Calculated properties

formula & system & theory & remark & Mo 3d5/2 core-level binding energy (CLBE, Fermi-level reference, aligned to one measured peak) [eV] & ΔBE(Mo 3d5/2) vs. the substrate peak [eV] & initial-state part of BE(Mo 3d5/2) − BE(substrate Mo 3d5/2) [eV] & final-state contribution to the Mo 3d5/2 core-level shift relative to the substrate peak [eV] \\
\hline
pristine molybdenum (110) substrate & surface Mo atom (bonded to 10 Mo, and to C and O of the adsorbate; 0.1 Å above the adsorbate-free surface's top heavy atom; one of 6 alike) beside the adsorbed product of the step W(CO)5* → W(CO)4* + CO* (earlier: W(CO)6 dissociates at its bond to CO), coverage = 0.89/nm2 & r2SCAN ΔSCF on r2SCAN+rVV10 geometries & its lab check passed, but had no case like this; the product may have lower forms & 227.81 & -0.09 & 0.04 & -0.13 \\